Computed values

Q: What does DFT (r2SCAN) give for Y$_{12}$Rh$_{6}$In [Im$\bar{3}$]?
A: The absorption of a small sphere in water (400 to 700 nm) is 16 μm²/μm³ and the absorption of a small sphere in water (700 to 1350 nm) is 5.0 μm²/μm³.

Task: estimate the DFT (r2SCAN) result for NbMo$_{2}$Si$_{6}$ [C222].
Answer: absorption of a small sphere in water (400 to 700 nm) 6.9 μm²/μm³ and absorption of a small sphere in water (700 to 1350 nm) 1.7 μm²/μm³

Q: What does DFT (r2SCAN) give for Mg$_{8}$In$_{3}$Bi$_{2}$ [Cmmm]?
A: The absorption of a small sphere in water (400 to 700 nm) is 11 μm²/μm³ and the absorption of a small sphere in water (700 to 1350 nm) is 3.8 μm²/μm³.

Task: estimate the r2SCAN+rVV10 result for La6P3Se2S [C2/m].
Answer: absorption of a small sphere in water (400 to 700 nm) 8.3 μm²/μm³ and absorption of a small sphere in water (700 to 1350 nm) 25 μm²/μm³

Q: What does DFT (r2SCAN) give for Zr$_{4}$GaC$_{2}$ [Cmcm]?
A: The absorption of a small sphere in water (400 to 700 nm) is 13 μm²/μm³ and the absorption of a small sphere in water (700 to 1350 nm) is 7.1 μm²/μm³.

Task: estimate the r2SCAN+U result for NiIrO4 [Cmmm].
Answer: absorption of a small sphere in water (400 to 700 nm) 18 μm²/μm³ and absorption of a small sphere in water (700 to 1350 nm) 5.2 μm²/μm³

Task: estimate the DFT (r2SCAN) result for Ag$_{5}$Ga$_{3}$ [Immm].
Answer: absorption of a small sphere in water (400 to 700 nm) 12 μm²/μm³ and absorption of a small sphere in water (700 to 1350 nm) 2.7 μm²/μm³

Q: What does DFT (r2SCAN) give for HfNi$_{2}$B$_{4}$ [Immm]?
A: The absorption of a small sphere in water (400 to 700 nm) is 16 μm²/μm³ and the absorption of a small sphere in water (700 to 1350 nm) is 5.0 μm²/μm³.

Task: estimate the DFT (r2SCAN) result for La$_{2}$Rh$_{3}$Al$_{5}$ [Ibam].
Answer: absorption of a small sphere in water (400 to 700 nm) 17 μm²/μm³ and absorption of a small sphere in water (700 to 1350 nm) 6.0 μm²/μm³

Task: estimate the DFT (r2SCAN) result for Au3Sn2Si [C2/c].
Answer: absorption of a small sphere in water (400 to 700 nm) 16 μm²/μm³ and absorption of a small sphere in water (700 to 1350 nm) 4.7 μm²/μm³

Task: estimate the DFT (r2SCAN) result for ScNiSb2 [P4/nmm].
Answer: absorption of a small sphere in water (400 to 700 nm) 16 μm²/μm³ and absorption of a small sphere in water (700 to 1350 nm) 5.5 μm²/μm³

Task: estimate the DFT (r2SCAN) result for TmMgIn [P$\bar{6}$2m].
Answer: absorption of a small sphere in water (400 to 700 nm) 15 μm²/μm³ and absorption of a small sphere in water (700 to 1350 nm) 3.2 μm²/μm³

Task: estimate the DFT (r2SCAN) result for ScIrAu$_{2}$ [P4/mmm].
Answer: absorption of a small sphere in water (400 to 700 nm) 8.9 μm²/μm³ and absorption of a small sphere in water (700 to 1350 nm) 1.6 μm²/μm³

Task: estimate the r2SCAN+rVV10 result for La$_{4}$BiSe$_{2}$S [Imma].
Answer: absorption of a small sphere in water (400 to 700 nm) 15 μm²/μm³ and absorption of a small sphere in water (700 to 1350 nm) 20 μm²/μm³

Q: What does DFT (r2SCAN) give for IrPdZnAl [P4mm]?
A: The absorption of a small sphere in water (400 to 700 nm) is 20 μm²/μm³ and the absorption of a small sphere in water (700 to 1350 nm) is 6.8 μm²/μm³.

Task: estimate the DFT (r2SCAN) result for IrGeAs [P21/c].
Answer: absorption of a small sphere in water (400 to 700 nm) 4.9 μm²/μm³ and absorption of a small sphere in water (700 to 1350 nm) 1.8 μm²/μm³